Simulation summary

Task: estimate the LAK result for an extra N atom at an interstitial site in an amorphous Ta$_{2}$O$_{5}$ stack between TiN(001) electrodes, O-enriched by 5.2 per nm² (0.8 Å from the outermost atomic plane of the electrode at interface 1, 8.6×10¹³ cm⁻²) (remark: one site in one model; another form of the defect shifts it differently; only its sign was checked against measurements).
Answer: shift of the electron barrier (positive if the effective work function rises) 0.01 eV

Q: What does GGA-PBEsol give for interstitial B in a TiN(001)/a-HfO$_{2}$/TiN(001) stack (1.3 Å from the outermost atomic plane of the electrode at interface 1, 8.6×10¹³ cm⁻²) (remark: one site in one model; another form of the defect shifts it differently; only its sign was checked against measurements)?
A: The shift of the electron barrier (positive if the effective work function rises) is 0.01 eV.